First-principles data

Crystal, Space group, Case, Theory, Remark, Result, experimental value
N4 Ru3 W1, Cmm2, -, PBEsol, -, density ρ 9.993 g/cm³; average nearest-neighbor distance ⟨dNN⟩ 2.033 Å; lattice constant a 5.269 Å; unit-cell parameter b 5.385 Å; c 6.360 Å; avg. NN distance at the Ru site (6 neighbors) 2.248 Å, -
O1 V2, P-3m1, -, r²SCAN, -, density ρ 6.280 g/cm³; average nearest-neighbor distance ⟨dNN⟩ 2.072 Å; lattice constant a 2.674 Å; c 5.032 Å; avg. NN distance at the V site (3 neighbors) 2.072 Å, -
F6 Ga1 Na1 Tl2, P-3m1, -, r²SCAN, -, density ρ 5.743 g/cm³; average nearest-neighbor distance ⟨dNN⟩ 2.121 Å; lattice constant a 6.000 Å; c 5.708 Å; avg. NN distance at the Na site (6 neighbors) 2.316 Å, -
SnPbS2, Pm, -, r2SCAN+rVV10, -, density ρ 6.477 g/cm³; average nearest-neighbor distance ⟨dNN⟩ 2.644 Å; lattice constant a 4.227 Å; unit-cell parameter b 4.095 Å; c 6.018 Å; β (conventional cell) 106.3 degrees, "SnPbS2 (teallite, Pnma): density 6.36 g/cm³ (measured specific gravity)"
ordered CaSe0.25Te0.75, Cmmm, -, HSE06, -, density ρ 4.183 g/cm³; average nearest-neighbor distance ⟨dNN⟩ 3.102 Å; lattice constant a 8.880 Å; unit-cell parameter b 12.55 Å; c 4.434 Å; avg. NN distance at the Ca site (6 neighbors) 3.138 Å, -
RbBeBr2Cl, Cmc21, -, r²SCAN, -, density ρ 3.148 g/cm³; average nearest-neighbor distance ⟨dNN⟩ 2.380 Å; lattice constant a 7.421 Å; unit-cell parameter b 14.00 Å; c 5.882 Å; average Cl nearest-neighbor distance 2.051 Å, -
Hg6 S3 Se2 Te1, P31m, -, r²SCAN, -, density ρ 7.643 g/cm³; average nearest-neighbor distance ⟨dNN⟩ 2.610 Å; lattice constant a 7.486 Å; c 7.097 Å; avg. NN distance at the Hg site (4 neighbors) 2.655 Å, -
Cu2 Ni3 Sn2, R-3m, -, r²SCAN, -, density ρ 9.287 g/cm³; average nearest-neighbor distance ⟨dNN⟩ 2.489 Å; lattice constant a 4.228 Å; c 18.73 Å; avg. NN distance at the Cu site (11 neighbors) 2.698 Å, -
Ca2Ag, I4/mmm, -, r²SCAN, -, density ρ 3.390 g/cm³; average nearest-neighbor distance ⟨dNN⟩ 3.186 Å; lattice constant a 3.716 Å; c 13.34 Å; avg. NN distance at the Ca site (9 neighbors) 3.468 Å, -
Ge1 Pb1 S1 Se2 Sn1, Amm2, -, r²SCAN, -, density ρ 6.150 g/cm³; average nearest-neighbor distance ⟨dNN⟩ 2.700 Å; lattice constant a 5.946 Å; unit-cell parameter b 5.922 Å; c 18.05 Å; average bond length from Pb to its 6 closest atoms 3.004 Å, -
Cd6 S5 Se1, Pmm2, -, r²SCAN, -, density ρ 4.876 g/cm³; average nearest-neighbor distance ⟨dNN⟩ 2.553 Å; lattice constant a 4.187 Å; unit-cell parameter b 12.57 Å; c 5.914 Å; avg. NN distance at the Cd site (4 neighbors) 2.564 Å, -
Hg2 Mg1 O6 Zn3, Pm, -, HSE06, -, density ρ 8.234 g/cm³; average nearest-neighbor distance ⟨dNN⟩ 2.043 Å; lattice constant a 5.442 Å; unit-cell parameter b 3.143 Å; c 8.653 Å; β (conventional cell) 102.1 degrees, -
Mg1 O6 Si1 Y2, I4/m, -, HSE06, -, density ρ 5.360 g/cm³; average nearest-neighbor distance ⟨dNN⟩ 1.901 Å; lattice constant a 5.214 Å; c 7.436 Å; avg. NN distance at the Y site (12 neighbors) 2.630 Å, -
Ag4 Ru1, R-3m, -, r²SCAN, -, density ρ 10.73 g/cm³; average nearest-neighbor distance ⟨dNN⟩ 2.819 Å; lattice constant a 2.819 Å; c 35.92 Å; avg. NN distance at the Ag site (12 neighbors) 2.863 Å, -
fcc metallic silver, -, (110) plane strained biaxially by +0.75%, r²SCAN, -, density ρ 10.28 g/cm³; average nearest-neighbor distance ⟨dNN⟩ 2.881 Å; minimum first-shell coordination distance d_min of Ag 2.881 Å; d_max from Ag to its first coordination shell 2.924 Å; (110) out-of-plane strain -0.751 %, "unstrained Ag (cubic close-packed, Fm-3m): density 10.5 g/cm³"
Co3 Pt1 Si8, Pm-3m, -, r²SCAN, -, density ρ 6.220 g/cm³; average nearest-neighbor distance ⟨dNN⟩ 2.326 Å; lattice constant a 5.421 Å; average bond length from Co to its 8 closest atoms 2.314 Å; average bond length from Pt to its 8 closest atoms 2.452 Å, -
Cr1 Fe1 Mn2 Ta2, C2/m, -, r²SCAN, doubtful, density ρ 11.74 g/cm³; average nearest-neighbor distance ⟨dNN⟩ 2.546 Å; lattice constant a 8.302 Å; unit-cell parameter b 4.959 Å; c 4.836 Å; β (conventional cell) 124.6 degrees, -
La1 O6 Ra2 Sb1, R-3, -, PBEsol, -, density ρ 8.186 g/cm³; average nearest-neighbor distance ⟨dNN⟩ 2.231 Å; lattice constant a 6.150 Å; c 15.03 Å; avg. NN distance at the Sb site (6 neighbors) 2.008 Å, -
Ga1 Ta1, Cmmm, -, r²SCAN, -, density ρ 12.76 g/cm³; average nearest-neighbor distance ⟨dNN⟩ 2.761 Å; lattice constant a 3.633 Å; unit-cell parameter b 4.320 Å; c 4.158 Å; avg. NN distance at the Ga site (12 neighbors) 2.860 Å, -
aluminium monoselenide (AlSe), C2/m, -, r2SCAN+D3(BJ), -, density ρ 3.359 g/cm³; average nearest-neighbor distance ⟨dNN⟩ 2.449 Å; lattice constant a 10.13 Å; unit-cell parameter b 3.752 Å; β (conventional cell) 105.8 degrees; avg. NN distance at the Al site (4 neighbors) 2.484 Å, -
Au4 La3 Y3 Zn2, I4/mmm, -, r²SCAN, -, density ρ 8.914 g/cm³; average nearest-neighbor distance ⟨dNN⟩ 3.142 Å; lattice constant a 5.214 Å; c 21.95 Å; average bond length from Y to its 8 closest atoms 3.186 Å; average bond length from La to its 8 closest atoms 3.185 Å, -
Al1 Si1 Te3, P-31m, -, r2SCAN+rVV10, -, density ρ 4.986 g/cm³; average nearest-neighbor distance ⟨dNN⟩ 2.530 Å; lattice constant a 6.863 Å; c 7.150 Å; avg. NN distance at the Si site (4 neighbors) 2.453 Å, -
Ni1 Y1 Zn4, R3m, -, r²SCAN, -, density ρ 7.259 g/cm³; average nearest-neighbor distance ⟨dNN⟩ 2.657 Å; lattice constant a 5.135 Å; c 12.30 Å; avg. NN distance at the Ni site (6 neighbors) 2.529 Å, -
Ba4 C3 F1, Pm-3m, -, r²SCAN, -, density ρ 5.154 g/cm³; average nearest-neighbor distance ⟨dNN⟩ 2.898 Å; lattice constant a 5.796 Å; avg. NN distance at the C site (6 neighbors) 2.898 Å, -